Relaxed structures from a DFT study of interstitial B near the interface of amorphous SiO2 on amorphous InGaZnO4

They can include metastable forms and reference structures, such as a clean host or a free molecule. Learned potentials proposed many of the starting structures, and made any amorphous part.

A periodic cell (BGa20In20O150Si35Zn20, charge +1), relaxed in r2SCAN:
246
Lattice="11 0 0 0 11 0 0 0 26.3236" pbc="T T T"
O 1.766 0.186 0.148
O 6.784 1.535 0.1
O 10.572 0.72 0.343
O 4.649 3.003 0.315
O 6.855 4.244 0.254
O 6.954 9.064 0.317
O 1.495 7.571 0.45
Si 9.676 10.332 0.361
O 4.476 10.495 0.414
Zn 0.383 5.855 0.594
Zn 8.687 1.943 0.764
O 2.248 2.709 0.817
O 9.476 6.266 0.771
Ga 6.476 10.819 0.783
O 8.425 10.986 1.137
O 10.197 9.059 1.189
In 8.34 7.853 1.423
In 6.078 5.952 1.551
Ga 0.894 8.571 2.019
O 8.887 3.232 2.173
In 1.957 1.192 2.319
Zn 2.665 4.121 2.254
O 0.819 4.792 2.252
Zn 4.483 9.417 2.424
O 4.231 5.275 2.584
O 6.021 10.658 2.558
O 2.724 8.476 2.754
Ga 10.506 3.61 2.905
O 0.838 10.309 2.963
O 5.871 2.645 3.138
O 0.268 1.983 3.22
O 0.062 7.418 3.189
O 3.452 10.998 3.266
O 8.13 8.503 3.395
Zn 7.755 2.481 3.541
O 2.963 2.692 3.586
Zn 3.611 6.954 3.694
Ga 5.295 4.251 3.782
O 6.79 5.39 3.758
Zn 7.451 10.235 3.83
In 5.096 0.99 4.092
Zn 0.658 5.821 4.111
Ga 2.229 9.865 4.126
O 5.072 8.175 4.166
O 8.506 0.816 4.257
Zn 6.753 7.329 4.484
In 10.593 0.582 4.633
O 10.2 4.454 4.561
In 9.797 8.069 4.689
O 2.402 6.062 4.912
Ga 2.55 2.17 5.304
O 1.7 0.517 5.369
In 8.193 4.914 5.445
O 6.226 10.729 5.353
O 4.683 4.465 5.482
O 7.213 3.059 5.556
O 8.312 6.943 5.589
O 2.595 8.957 5.644
O 10.493 9.745 5.603
O 4.254 1.763 5.922
Zn 5.066 9.169 5.997
O 0.095 6.901 6.065
O 10.084 1.778 6.331
Ga 3.112 4.941 6.331
In 7.903 1.156 6.391
O 1.801 3.522 6.371
Zn 10.768 3.59 6.366
Ga 1.823 7.477 6.461
Ga 5.587 3.434 6.778
O 6.158 7.911 7.081
O 9.383 4.768 7.271
In 2.006 10.407 7.25
O 2.966 6.378 7.427
Zn 10.071 9.696 7.52
O 8.223 10.444 7.517
O 6.109 1.762 7.631
O 6.596 4.854 7.601
Ga 10.088 6.512 7.603
O 4.2 10.068 7.576
Ga 4.484 0.882 7.716
O 3.97 3.852 7.921
Ga 7.508 8.792 7.922
O 1.465 8.524 8.097
O 2.705 1.224 8.156
O 9.207 8.011 8.175
Zn 10.313 1.545 8.37
Zn 5.674 6.576 8.422
O 0.293 10.888 8.416
O 8.462 2.195 8.468
Ga 2.329 2.983 8.461
Ga 7.936 4.003 8.617
O 0.487 3.139 8.808
O 0.397 5.996 8.817
Ga 6.786 1.466 9.437
In 2.256 6.939 9.395
O 4.298 7.607 9.523
O 6.862 9.092 9.647
O 4.997 0.678 9.702
Ga 10.745 4.55 9.759
In 4.76 9.571 9.79
O 6.58 3.301 9.922
Zn 4.777 4.063 9.864
O 8.916 4.904 9.923
Zn 0.869 9.658 9.995
O 3.07 2.998 10.249
O 6.261 6.114 10.41
O 3.46 5.518 10.585
O 2.797 10.112 10.74
O 7.633 0.736 10.892
In 8.346 9.701 10.947
O 10.288 10.418 10.855
In 3.097 1.109 11.022
O 1.327 8.005 11.051
Ga 7.905 5.862 11.216
Ga 4.744 6.72 11.319
O 9.747 2.578 11.447
O 0.512 4.962 11.382
Zn 2.337 4.242 11.556
O 8.952 7.303 11.669
In 7.708 2.683 11.843
Ga 10.556 0.955 11.871
O 1.252 1.65 12.018
O 4.748 8.52 12.018
O 5.668 2.538 12.351
In 0.106 6.924 12.355
O 7.579 4.67 12.59
Zn 10.54 3.869 12.693
In 2.668 8.948 12.716
O 7.572 9.506 12.865
O 3.571 1.121 13.089
O 4.55 5.746 13.071
O 9.898 0.088 13.428
O 2.167 6.89 13.359
Si 5.082 1.557 13.541
O 2.444 4.19 13.489
Ga 5.738 9.218 13.513
O 5.913 0.16 13.647
Zn 8.491 7.904 13.555
O 10.228 5.539 13.695
O 10.383 8.423 13.698
O 1.347 10.186 13.747
Zn 7.888 0.231 13.792
In 5.929 4.245 13.91
Si 3.096 5.658 13.89
O 8.192 2.137 14.048
In 1.887 2.064 14.053
O 10.832 2.704 14.194
Si 10.816 9.917 14.152
O 6.595 7.743 14.356
O 4.051 9.243 14.48
O 5.066 2.554 14.786
Si 9.436 2.584 15.024
Si 9.73 5.501 15.233
O 8.616 6.692 15.414
O 3.401 5.72 15.477
O 9.066 4.069 15.574
O 6.333 5.318 15.553
Si 6.961 6.76 15.608
O 10.374 10.072 15.722
O 2.026 2.062 16.045
Si 4.027 9.72 16.048
O 10.984 5.756 16.202
O 5.381 10.581 16.247
O 9.691 1.588 16.268
O 2.744 10.583 16.482
O 7.896 10.779 16.467
Si 9.501 0.036 16.679
O 4.355 3.778 17.008
Si 3.577 5.169 16.995
O 6.604 7.476 17.008
O 4.142 8.475 17.06
Si 6.495 0.219 17.203
Si 2.463 1.036 17.182
O 6.305 1.822 17.306
O 2.091 5.027 17.633
Si 0.568 5.551 17.68
Si 5.213 7.548 17.836
Si 4.976 2.586 17.873
O 3.804 1.473 18.011
O 4.455 6.137 17.96
O 9.922 10.781 18.21
O 1.309 0.881 18.314
O 0.505 7.013 18.387
O 10.665 4.508 18.534
O 6.413 10.617 18.706
Si 10.938 0.673 19.114
O 5.451 3.21 19.306
O 5.665 8.149 19.276
O 10.141 2.057 19.392
O 2.545 8.14 19.677
Si 10.496 3.559 19.824
Si 1.119 7.377 19.821
Si 5.792 9.669 19.845
O 4.272 10.048 20.301
O 3.259 4.116 20.391
O 0.231 10.961 20.534
Si 4.845 3.971 20.576
O 1.364 6.012 20.634
O 0.84 3.459 20.713
O 0.131 8.336 20.675
O 9.363 4.177 20.827
O 5.385 5.488 20.818
Si 3.313 8.891 20.894
Si 1.909 4.58 21.11
O 6.67 9.764 21.189
Si 0.572 9.693 21.458
O 4.174 7.775 21.725
O 2.161 9.578 21.81
O 5.173 3.141 21.92
Si 5.145 6.52 22.03
O 7.771 2.898 22.447
Si 9.031 3.886 22.371
O 6.647 7.006 22.432
O 6.083 0.872 22.746
O 2.112 4.718 22.703
Si 6.65 10.359 22.702
Si 6.272 2.455 22.864
O 10.786 9.814 22.864
O 8.223 10.47 23.091
O 10.315 3.288 23.17
O 8.652 5.289 23.179
O 4.493 5.762 23.342
O 8.993 7.943 23.301
Si 7.921 6.744 23.371
Si 9.39 9.5 23.588
O 5.802 9.486 23.749
Si 3.014 5.299 23.891
O 6.021 3.013 24.366
O 2.357 6.649 24.532
Si 10.629 3.208 24.764
O 7.368 6.632 24.905
O 3.446 1.281 25.05
O 0.715 1.967 25.037
O 3.058 4.065 24.951
O 2.804 9.335 25.093
In 5.832 8.124 25.222
O 9.571 9.813 25.166
O 0.01 4.646 25.39
O 9.163 2.932 25.458
Si 2.71 7.768 25.671
Si 3.245 10.789 25.74
In 8.631 4.995 25.773
Si 3.265 2.736 25.851
B 0.717 0.991 25.982
Si 6.107 2.929 25.973
O 4.199 7.418 26.239

A periodic cell (BGa20In20O150Si35Zn20, charge +3), relaxed in r2SCAN:
246
Lattice="11 0 0 0 11 0 0 0 26.3236" pbc="T T T"
O 4.36 7.247 0.083
Si 9.84 10.293 0.136
O 6.42 4.53 0.188
O 0.006 0.474 0.256
O 1.742 2.101 0.274
O 4.277 2.848 0.327
O 6.666 1.888 0.44
Zn 0.379 5.718 0.467
O 8.433 0.025 0.58
Zn 8.633 2.086 0.592
O 1.56 7.448 0.634
Ga 6.521 0.104 0.797
O 9.472 6.062 0.874
O 6.89 7.788 0.951
O 3.042 10.671 1.075
O 10.272 9.143 1.183
In 5.703 6.134 1.425
In 8.834 7.702 1.831
O 8.93 3.168 2.109
O 0.804 4.706 2.145
Ga 0.936 8.562 2.122
In 2.032 1.021 2.328
O 6.004 10.684 2.473
O 4.178 5.362 2.625
Zn 4.408 9.484 2.663
Ga 10.535 3.554 2.872
Zn 2.526 4.367 2.926
O 2.651 8.448 2.964
O 5.883 2.748 3.119
O 0.82 10.274 3.104
O 0.328 1.931 3.167
O 10.797 7.447 3.176
O 6.747 5.65 3.316
Zn 7.779 2.516 3.497
O 2.964 2.589 3.547
O 8.153 8.609 3.545
Ga 5.414 4.406 3.73
O 3.515 10.958 3.657
Zn 3.557 6.988 3.897
Zn 7.398 10.306 3.854
O 8.52 0.848 4.221
In 5.126 1.138 4.154
Zn 0.459 5.89 4.191
O 5.05 8.202 4.235
Ga 2.166 9.882 4.33
O 10.19 4.393 4.543
Zn 6.739 7.336 4.451
In 10.598 0.611 4.646
O 2.345 5.66 4.618
In 9.738 8.159 4.913
Ga 2.566 2.123 5.322
O 4.788 4.615 5.448
O 6.234 10.811 5.357
O 1.668 0.523 5.497
O 7.217 3.104 5.467
O 8.266 6.847 5.521
In 8.262 4.859 5.604
O 10.54 9.805 5.722
O 2.556 8.904 5.779
O 4.296 1.904 5.967
Zn 5.106 9.21 6.05
O 0.1 6.894 6.09
O 10.071 1.805 6.333
Ga 3.114 4.943 6.268
In 7.926 1.208 6.402
O 1.841 3.497 6.359
Zn 10.85 3.577 6.409
Ga 1.691 7.601 6.706
Ga 5.567 3.485 6.785
O 6.211 7.934 7.096
O 9.498 4.765 7.319
O 2.868 6.379 7.338
In 2.052 10.466 7.386
O 8.2 10.492 7.547
O 6.162 1.823 7.63
O 6.7 4.846 7.578
Zn 10.065 9.832 7.648
O 4.226 10.11 7.571
Ga 10.113 6.502 7.705
Ga 4.562 0.906 7.773
O 3.998 3.958 7.905
Ga 7.519 8.836 7.98
O 9.236 8.052 8.071
O 2.79 1.282 8.199
O 1.469 8.589 8.281
Zn 10.355 1.613 8.424
O 8.506 2.211 8.482
Ga 2.405 3.038 8.488
Zn 5.762 6.599 8.464
O 0.336 10.973 8.492
Ga 7.944 3.99 8.709
O 0.554 3.196 8.794
O 0.445 6.045 8.882
Ga 6.857 1.443 9.46
In 2.326 6.922 9.477
O 4.342 7.598 9.497
O 5.081 0.655 9.693
O 6.913 9.059 9.713
Ga 10.789 4.561 9.796
O 6.621 3.282 9.949
O 8.963 4.964 9.92
In 4.815 9.553 9.883
Zn 4.846 4.071 9.957
Zn 0.912 9.65 10.108
O 3.146 3.012 10.265
O 6.289 6.077 10.425
O 3.503 5.517 10.625
O 2.853 10.114 10.75
O 7.689 0.704 10.908
O 10.309 10.396 10.875
In 3.113 1.115 11.039
O 1.405 7.99 11.126
In 8.379 9.66 11.07
Ga 7.939 5.855 11.268
O 9.762 2.578 11.418
O 0.568 4.957 11.403
Ga 4.796 6.693 11.381
Zn 2.383 4.221 11.599
O 8.959 7.325 11.692
Ga 10.566 0.952 11.883
In 7.732 2.616 11.923
O 1.266 1.66 11.995
O 4.799 8.502 12.025
O 5.674 2.517 12.353
In 0.165 6.912 12.411
O 7.593 4.635 12.599
Zn 10.556 3.856 12.684
In 2.71 8.928 12.787
O 7.62 9.484 12.985
O 3.582 1.102 13.094
O 4.588 5.718 13.099
O 9.907 0.082 13.434
O 2.208 6.863 13.417
Si 5.095 1.532 13.548
O 2.48 4.163 13.517
O 5.925 0.135 13.631
Zn 8.535 7.864 13.629
Ga 5.779 9.184 13.562
O 10.191 5.527 13.656
O 10.428 8.418 13.707
O 1.369 10.207 13.731
Si 3.137 5.624 13.936
Zn 7.889 0.19 13.991
In 5.962 4.214 13.959
In 1.897 2.032 14.056
O 8.208 2.119 14.074
O 10.847 2.689 14.171
Si 10.842 9.921 14.153
O 6.599 7.679 14.387
O 4.086 9.182 14.498
O 5.097 2.517 14.802
Si 9.467 2.578 15.031
Si 9.761 5.486 15.22
O 8.652 6.681 15.432
O 3.473 5.659 15.511
O 9.103 4.06 15.579
O 6.394 5.261 15.602
Si 6.991 6.717 15.649
O 10.399 10.061 15.722
O 2.036 2.005 16.036
O 0.072 5.736 16.104
Si 4.056 9.673 16.069
O 5.391 10.576 16.221
O 9.735 1.578 16.263
O 7.902 10.807 16.36
O 2.741 10.503 16.45
Si 9.514 0.028 16.663
Si 3.608 5.119 17.042
O 4.376 3.722 17.091
O 6.652 7.426 17.053
O 4.221 8.456 17.099
Si 6.511 0.187 17.189
Si 2.453 0.953 17.156
O 6.303 1.778 17.381
O 2.101 4.986 17.634
Si 0.599 5.573 17.613
Si 4.944 2.494 17.943
Si 5.262 7.501 17.886
O 3.788 1.364 17.995
O 4.475 6.105 17.997
O 0.579 7.071 18.238
O 9.865 10.772 18.207
O 1.286 0.786 18.262
O 10.598 4.612 18.456
O 6.501 10.497 18.648
Si 10.906 0.691 19.064
O 10.153 2.107 19.228
O 5.727 8.078 19.338
O 5.307 3.028 19.442
O 2.606 8.231 19.548
Si 10.33 3.624 19.7
Si 1.181 7.463 19.669
Si 5.902 9.617 19.854
O 4.402 10.017 20.344
O 3.037 3.949 20.431
O 0.182 0.062 20.524
O 1.433 6.107 20.495
O 0.179 8.429 20.498
O 9.02 4.087 20.563
Si 4.618 3.8 20.66
O 0.55 3.658 20.751
Si 3.343 8.901 20.829
O 5.173 5.316 20.858
Si 1.748 4.654 21.074
O 6.823 9.819 21.165
Si 0.61 9.748 21.343
O 4.025 7.694 21.706
O 2.195 9.655 21.692
O 4.835 2.973 22.046
Si 4.99 6.434 22
Si 8.721 3.96 22.132
O 6.484 6.976 22.277
O 7.421 3.062 22.411
O 1.916 4.881 22.674
Si 6.8 10.366 22.693
O 10.864 9.762 22.773
O 6.07 0.805 22.868
Si 6.047 2.407 22.933
O 9.982 3.34 22.948
O 8.536 5.411 22.863
O 8.882 8.029 23.016
Si 7.817 6.831 23.134
O 8.366 10.63 23.079
O 4.388 5.666 23.347
Si 9.444 9.495 23.433
O 6.171 9.283 23.695
Si 2.932 5.144 23.871
O 5.788 2.895 24.481
Si 10.28 3.386 24.516
O 2.908 3.694 24.675
O 7.378 6.706 24.723
O 0.196 2.068 24.819
O 2.416 6.342 24.866
O 9.684 9.572 25.049
O 3.373 0.89 25.054
O 10.763 4.777 25.168
O 8.836 3.151 25.318
O 2.993 9.094 25.295
In 6.022 8.255 25.394
Si 3.099 2.412 25.618
In 8.398 5.178 25.733
Si 2.813 7.549 25.887
Si 3.62 10.492 25.912
B 0.619 1.526 25.965
Si 5.802 3.076 26.077
O 5.259 10.224 26.086

A periodic cell (BGa20In20O150Si35Zn20, charge +1), relaxed in r2SCAN:
246
Lattice="11 0 0 0 11 0 0 0 26.3236" pbc="T T T"
Si 9.406 9.988 0.042
O 9.9 0.484 0.118
B 0.724 2.748 0.159
O 6.461 4.425 0.168
O 7.732 9.88 0.227
O 6.953 1.724 0.318
O 4.555 2.601 0.251
Zn 8.942 2.048 0.387
O 2.054 2.425 0.473
Zn 0.306 5.935 0.53
O 1.517 7.544 0.566
Ga 6.401 0.052 0.794
O 2.461 10.626 0.867
O 6.805 7.403 1.044
In 5.38 5.957 1.118
O 9.441 6.02 1.152
O 10.071 9.062 1.225
O 8.961 3.175 1.984
Ga 10.79 3.298 2.011
In 8.685 7.652 2.038
Ga 0.878 8.659 2.055
O 0.924 4.858 2.162
In 2.034 1.026 2.314
O 6.036 10.732 2.535
O 4.336 5.347 2.728
Zn 4.57 9.394 2.841
O 2.667 8.464 2.93
Zn 2.6 4.363 3.001
O 0.763 10.275 3.134
O 0.437 2.019 3.215
O 6.013 2.822 3.153
O 10.832 7.494 3.186
Zn 7.929 2.524 3.397
O 3.535 10.95 3.52
O 3.082 2.58 3.554
O 8.09 8.562 3.785
Ga 5.6 4.463 3.871
Zn 3.531 7.02 3.949
Zn 7.405 10.321 3.945
O 6.989 5.653 3.963
Zn 0.398 5.764 3.974
In 5.105 1.225 4.114
O 8.532 0.877 4.247
O 5.059 8.17 4.34
Ga 2.187 9.879 4.264
In 10.619 0.69 4.645
O 10.194 4.423 4.62
O 2.338 5.665 4.601
In 9.882 8.215 4.924
Zn 6.779 7.379 4.99
Ga 2.57 2.169 5.312
O 6.158 10.863 5.349
O 1.706 0.552 5.445
O 4.73 4.574 5.49
In 8.353 4.912 5.459
O 7.185 3.154 5.616
O 2.578 8.962 5.766
O 10.577 9.895 5.782
O 8.563 6.941 5.947
O 4.27 1.874 5.987
O 0.174 6.959 6.106
Zn 5.021 9.307 6.053
Zn 10.818 3.64 6.313
Ga 3.072 4.963 6.26
In 7.921 1.289 6.418
O 10.09 1.83 6.364
O 1.834 3.506 6.379
Ga 1.726 7.647 6.722
Ga 5.593 3.529 6.822
O 6.215 7.946 6.989
O 2.91 6.411 7.335
In 1.986 10.529 7.34
O 9.415 4.759 7.395
Ga 9.952 6.599 7.544
O 8.143 10.514 7.485
O 4.198 10.136 7.616
O 6.123 1.84 7.681
O 6.591 4.921 7.71
Zn 10.012 9.907 7.675
Ga 4.52 0.945 7.766
O 3.977 3.956 7.947
Ga 7.522 8.839 7.936
O 2.75 1.29 8.238
O 9.239 8.155 8.289
O 1.546 8.658 8.294
Zn 10.359 1.696 8.417
Zn 5.711 6.594 8.44
O 0.309 0.023 8.524
O 8.482 2.225 8.494
Ga 2.382 3.059 8.496
Ga 7.958 4.035 8.671
O 0.555 3.253 8.829
O 0.364 6.171 8.79
Ga 6.827 1.462 9.462
In 2.293 6.921 9.452
O 4.335 7.596 9.473
O 6.843 9.065 9.645
O 5.033 0.677 9.731
Ga 10.764 4.694 9.688
In 4.757 9.569 9.822
Zn 4.839 4.084 9.9
O 6.623 3.295 9.976
O 8.939 4.913 9.996
Zn 0.903 9.642 10.066
O 3.14 3.023 10.286
O 6.28 6.101 10.467
O 3.473 5.541 10.618
O 2.834 10.107 10.772
O 7.667 0.679 10.891
O 10.298 10.326 10.899
In 3.125 1.115 11.015
In 8.352 9.615 10.971
O 1.394 7.984 11.119
O 0.543 4.98 11.344
Ga 7.919 5.842 11.285
O 9.751 2.51 11.441
Ga 4.775 6.698 11.369
Zn 2.351 4.237 11.571
O 8.952 7.311 11.694
Ga 10.561 0.897 11.867
In 7.728 2.634 11.877
O 1.26 1.608 11.991
O 4.771 8.492 12.028
O 5.689 2.494 12.375
In 0.141 6.901 12.379
Zn 10.57 3.827 12.619
O 7.59 4.628 12.631
In 2.696 8.921 12.756
O 7.59 9.472 12.902
O 3.584 1.087 13.089
O 4.571 5.703 13.093
O 9.915 0.056 13.448
O 2.192 6.855 13.412
O 2.454 4.154 13.498
Ga 5.766 9.175 13.538
Si 5.092 1.513 13.558
O 10.213 5.489 13.64
Zn 8.524 7.882 13.597
O 5.921 0.116 13.664
O 10.421 8.389 13.716
O 1.371 10.176 13.756
Zn 7.898 0.189 13.851
In 5.946 4.195 13.941
Si 3.118 5.612 13.916
In 1.888 2.01 14.032
O 8.207 2.102 14.056
O 10.852 2.687 14.156
Si 10.843 9.888 14.16
O 6.621 7.699 14.391
O 4.081 9.178 14.498
O 5.082 2.502 14.81
Si 9.469 2.554 15.005
Si 9.769 5.455 15.195
O 8.659 6.647 15.415
O 3.456 5.644 15.495
O 9.108 4.033 15.572
O 6.375 5.264 15.579
Si 7.003 6.705 15.631
O 10.402 10.024 15.729
O 2.04 1.972 16.02
O 0.075 5.712 16.096
Si 4.059 9.649 16.069
O 9.736 1.548 16.238
O 5.392 10.542 16.261
O 7.906 10.765 16.389
O 2.752 10.481 16.481
Si 9.512 0.003 16.649
Si 3.621 5.096 17.014
O 6.665 7.402 17.045
O 4.395 3.705 17.052
O 4.218 8.41 17.077
Si 6.526 0.155 17.207
Si 2.461 0.943 17.158
O 6.315 1.749 17.373
O 2.121 4.941 17.62
Si 0.615 5.518 17.595
Si 4.964 2.489 17.919
Si 5.269 7.475 17.869
O 3.792 1.376 17.998
O 4.486 6.075 17.979
O 9.88 10.743 18.189
O 1.296 0.785 18.272
O 0.591 6.992 18.269
O 10.63 4.534 18.422
O 6.527 10.49 18.683
Si 10.909 0.654 19.059
O 10.144 2.062 19.244
O 5.726 8.059 19.317
O 5.361 3.066 19.391
O 2.605 8.203 19.528
Si 10.386 3.577 19.692
Si 1.21 7.39 19.69
Si 5.912 9.587 19.865
O 4.401 10.008 20.306
O 3.128 3.895 20.505
O 1.507 6.045 20.532
O 0.198 8.35 20.509
O 0.16 10.995 20.506
Si 4.724 3.826 20.646
O 9.128 4.106 20.578
O 0.647 3.573 20.693
O 5.209 5.368 20.805
Si 3.336 8.903 20.8
Si 1.81 4.579 21.106
O 6.806 9.72 21.198
Si 0.597 9.692 21.337
O 4.005 7.703 21.676
O 2.189 9.658 21.654
O 5.08 3.019 22.003
Si 4.992 6.465 21.971
Si 8.811 3.922 22.142
O 7.692 2.787 22.339
O 6.452 7.042 22.278
O 1.934 4.757 22.718
Si 6.791 10.273 22.733
O 6.101 0.737 22.793
O 8.306 5.298 22.824
O 8.905 7.889 22.841
O 10.852 9.689 22.755
Si 6.243 2.327 22.865
O 10.151 3.545 22.989
Si 7.775 6.783 23.123
O 8.359 10.463 23.149
O 4.391 5.673 23.287
Si 9.454 9.308 23.417
O 6.067 9.297 23.774
Si 2.98 5.133 23.87
O 6.03 2.83 24.403
Si 10.305 3.794 24.569
O 3.173 3.752 24.739
O 7.397 6.782 24.728
O 2.387 6.33 24.815
O 3.285 0.899 25.01
O 9.699 9.157 25.007
O 10.543 5.304 25.109
O 2.874 9.098 25.134
O 0.491 2.821 25.153
O 8.871 3.398 25.279
Si 3.25 2.409 25.622
In 6.23 8.438 25.582
Si 2.745 7.596 25.782
In 8.365 5.352 25.909
Si 3.364 10.481 25.876
Si 6.046 2.918 25.999
O 4.289 7.31 26.303
O 4.962 10.216 26.281

A periodic cell (BGa20In20O150Si35Zn20, charge +3), relaxed in HSE06:
246
Lattice="11 0 0 0 11 0 0 0 26.3236" pbc="T T T"
O 4.318 2.898 0.099
O 6.444 4.377 0.069
O 7.534 9.874 0.108
Si 9.217 9.911 0.213
O 2.093 0.83 0.359
O 6.687 1.705 0.368
O 3.761 7.392 0.532
Zn 0.171 5.499 0.567
O 1.04 7.291 0.639
Ga 6.131 10.989 0.645
O 9.702 0.34 0.65
Zn 8.733 1.929 0.661
In 5.073 5.86 0.717
O 6.665 7.199 0.721
O 9.28 5.761 1.086
O 9.655 8.772 1.3
O 0.814 4.391 2.066
In 8.338 7.216 2.121
Ga 0.376 8.33 2.146
O 8.813 3.055 2.219
In 1.687 0.866 2.411
O 5.987 10.732 2.418
O 4.262 5.164 2.508
Ga 10.425 3.497 2.906
Zn 2.533 4.146 2.935
O 0.548 10.124 3.033
O 1.985 8.023 3.134
O 5.829 2.706 3.168
Zn 4.857 9.337 3.195
O 3.292 10.621 3.15
O 0.173 1.871 3.319
O 10.356 7.178 3.259
O 2.893 2.319 3.531
Zn 3.389 6.785 3.55
Zn 7.675 2.334 3.563
Ga 5.537 4.437 3.705
O 7.006 5.556 3.847
O 7.827 8.427 3.759
In 4.785 1.083 3.904
Zn 7.271 10.254 3.967
Ga 2.023 9.603 4.139
O 4.865 7.777 4.247
Zn 0.439 5.88 4.279
O 8.388 0.722 4.431
O 2.305 5.425 4.498
O 10.183 4.348 4.571
In 10.505 0.511 4.735
In 9.604 8.16 4.938
O 5.573 10.409 4.942
Zn 6.612 7.24 5.008
O 1.658 0.406 5.361
Ga 2.498 2.034 5.391
O 4.747 4.514 5.388
In 8.279 4.848 5.459
O 7.223 3.061 5.567
O 2.592 8.919 5.747
O 10.625 9.686 5.725
O 4.268 1.781 5.883
O 8.438 6.832 5.961
O 0.121 6.906 6.053
Zn 4.709 9.046 6.106
Ga 3.096 4.891 6.191
O 1.808 3.458 6.343
O 10.133 1.746 6.407
Zn 10.818 3.558 6.451
In 8.021 1.331 6.561
Ga 5.575 3.451 6.726
Ga 1.693 7.595 6.682
O 6.129 7.887 6.981
O 8.147 10.345 7.125
O 9.417 4.705 7.309
O 2.874 6.344 7.252
In 1.947 10.454 7.307
O 6.108 1.755 7.63
O 6.6 4.846 7.601
Ga 9.943 6.528 7.555
Zn 10.004 9.784 7.625
Ga 4.475 0.891 7.701
O 4.138 10.087 7.682
O 3.967 3.884 7.856
Ga 7.46 8.817 7.883
O 2.686 1.288 8.012
O 9.172 8.079 8.222
O 1.501 8.593 8.24
Zn 5.721 6.542 8.432
O 8.476 2.208 8.512
Ga 2.36 3.016 8.46
O 0.262 10.922 8.495
Zn 10.361 1.622 8.557
Ga 7.922 4.016 8.663
O 0.376 6.112 8.745
O 0.525 3.23 8.79
In 2.292 6.922 9.433
Ga 6.665 1.524 9.511
O 4.327 7.6 9.451
O 6.868 9.263 9.572
O 4.932 0.72 9.709
Ga 10.783 4.672 9.715
Zn 4.764 4.055 9.844
In 4.734 9.579 9.832
O 6.563 3.349 9.918
O 8.95 4.924 9.916
Zn 0.893 9.667 10.134
O 3.081 2.985 10.233
O 6.369 6.217 10.405
O 3.527 5.524 10.568
O 2.839 10.145 10.813
O 7.628 0.787 10.853
O 10.31 10.465 10.936
In 8.349 9.802 10.957
In 3.15 1.138 11.137
O 1.413 7.987 11.083
Ga 7.987 5.884 11.243
O 0.571 5.006 11.338
Ga 4.83 6.72 11.317
O 9.815 2.537 11.482
Zn 2.377 4.255 11.562
O 9.058 7.296 11.703
In 7.802 2.642 11.925
Ga 10.647 0.959 12.02
O 4.843 8.537 11.966
O 1.338 1.673 12.102
O 5.758 2.544 12.35
In 0.195 6.959 12.412
O 7.665 4.653 12.57
Zn 10.603 3.902 12.664
In 2.785 8.946 12.784
O 7.687 9.56 12.878
O 4.659 5.756 13.043
O 3.669 1.185 13.162
O 2.296 6.91 13.373
O 2.558 4.221 13.486
Ga 5.885 9.229 13.468
O 9.995 0.087 13.557
Si 5.201 1.588 13.568
Zn 8.61 7.946 13.558
O 6.034 0.197 13.656
O 10.382 5.555 13.727
O 10.492 8.438 13.783
O 1.449 10.169 13.755
In 6.049 4.283 13.929
Si 3.224 5.678 13.896
Zn 7.989 0.234 14.057
In 2 2.151 14.139
O 8.326 2.181 14.102
O 10.947 2.756 14.168
Si 10.944 9.921 14.248
O 6.731 7.748 14.326
O 4.253 9.236 14.444
O 5.226 2.595 14.8
Si 9.584 2.654 15.049
Si 9.889 5.565 15.271
O 8.752 6.731 15.408
O 6.477 5.35 15.548
O 3.567 5.721 15.467
O 9.244 4.131 15.62
Si 7.106 6.788 15.596
O 10.573 10.12 15.833
Si 4.26 9.743 16.001
O 2.06 2.053 16.127
O 0.123 5.895 16.24
O 9.905 1.678 16.283
O 2.985 10.643 16.285
O 5.612 10.594 16.253
O 8.09 10.928 16.388
Si 9.698 0.147 16.726
O 4.486 3.809 17.045
Si 3.731 5.212 17.005
O 6.763 7.515 16.986
O 4.318 8.516 17.027
Si 2.626 0.97 17.15
Si 6.692 0.289 17.207
O 6.424 1.872 17.394
O 2.237 5.094 17.617
Si 0.748 5.698 17.703
Si 5.38 7.598 17.82
Si 5.065 2.611 17.929
O 3.929 1.465 17.987
O 4.608 6.196 17.953
O 1.584 0.464 18.276
O 10.018 10.998 18.293
O 0.796 7.148 18.417
O 10.798 4.759 18.611
O 6.766 10.625 18.672
Si 0.247 0.694 19.113
O 10.986 2.26 19.244
O 5.854 8.216 19.244
O 5.391 3.226 19.406
O 2.776 8.479 19.552
Si 10.668 3.703 19.809
Si 1.445 7.593 19.804
Si 6.098 9.722 19.815
O 4.622 10.251 20.259
O 9.193 3.686 20.482
O 3.095 3.979 20.494
O 0.365 0.096 20.606
Si 4.691 3.896 20.679
O 1.906 6.344 20.718
O 0.42 8.486 20.68
Si 3.569 9.155 20.789
O 5.171 5.42 21.006
O 0.618 4.109 21.068
O 7.002 9.757 21.149
Si 2.009 4.857 21.285
Si 0.837 9.835 21.478
O 4.382 7.988 21.576
O 2.442 9.823 21.748
O 4.933 2.964 21.981
Si 8.896 3.846 22.045
Si 5.267 6.711 21.956
O 6.836 7.036 22.111
O 7.467 3.215 22.385
O 8.919 5.416 22.447
O 6.304 0.807 22.668
Si 6.995 10.351 22.654
Si 6.167 2.389 22.818
O 2.439 4.985 22.874
Si 8.202 6.761 22.897
O 9.192 8.021 22.857
O 0.1 9.856 22.921
O 9.99 3.138 23.014
O 8.551 10.563 23.086
O 4.684 6.338 23.462
Si 9.653 9.453 23.466
O 6.262 9.379 23.726
Si 3.244 5.821 23.972
O 2.569 0.546 24.427
O 5.855 2.735 24.373
O 7.784 6.572 24.494
Si 10.205 3.191 24.598
O 2.332 6.954 24.667
O 0.134 1.886 24.977
O 9.675 9.321 25.09
Si 1.675 1.638 25.234
O 2.283 3.123 25.235
O 10.642 4.628 25.205
O 8.751 3.003 25.344
O 3.767 4.9 25.298
In 6.782 8.26 25.27
B 3.464 3.605 25.632
Si 3.043 10.684 25.745
In 8.387 5.041 25.777
Si 5.903 2.903 25.949
O 2.258 9.31 25.895
Si 2.376 7.702 26.114
O 4.571 10.607 26.118
